* GaN, pair made of Be substituting for Ga and As substituting for N (Be_Ga–As_N), charge 0, Cs symmetry, local vibrational mode: the 2nd highest of 2, in a phonon gap: r2SCAN proportion of the vibrational mode's kinetic energy localised on the beryllium of the defect 0.28, kinetic energy distribution (KED) fraction for the most strongly contributing of 3 N atoms located 1.73 Å from the defect Be 0.27, fractional contribution to the mode's kinetic energy from the 2nd largest contributor of 3 nitrogen atoms 1.73 Å from the defect's beryllium 0.14, fraction of the mode's kinetic energy on an N atom 1.73 Å from the defect's Be (3rd largest fraction among 3 such atoms) 0.06, tilt of the defect Be atom's oscillation direction away from the c-axis 25 deg